* AlCl2I adsorbed on Al-terminated D023-ZrAl3(110): rev-vdW-DF2 shortest adsorbate-to-substrate Al–Zr bond distance 2.79 Å, d$_{min}$(Al_ads-Al_surf) 2.82 Å, shortest adsorbate-to-substrate Cl–Al bond distance 2.37 Å, shortest adsorbate-to-substrate I–Al bond distance 2.97 Å, length of the longest Al-Cl bond within the adsorbed species 2.39 Å, adsorbate Al–I bond length 2.69 Å